Calculated properties

- MnP-type zirconium monotelluride: r2SCAN unscreened plasma energy of free electrons 2.01 eV, least unscreened plasma energy over polarisations 1.66 eV, lowest plasmon 17.81 eV, sunlight absorbed by an opaque piece 54 %, daylight through a 10 nm film 33 %, width of hyperbolic range 0.00 eV
- Ni₆Mo₆C in Fd-3m, cubic: r2SCAN unscreened plasma energy of free electrons 2.29 eV, plasmonic quality −ε1/ε2 at 633 nm 0.37, sunlight absorbed by an opaque piece 31 %, daylight through a 10 nm film 15 %, mean interband ε2 from 800 to 2500 nm 81